First-principles data

crystal  symmetry  method  result
WMoSe₂S₂  P6̄m2, No. 187  HSE06+D3  cell volume per atom 17.7 A^3/atom
RbNaMg2F6  I4mm  r2SCAN  electronic part of the relative permittivity (ε_el) 2.00; minimum optical vibrational frequency -53 cm-1; maximum zone-center phonon frequency with LO-TO splitting 561 cm-1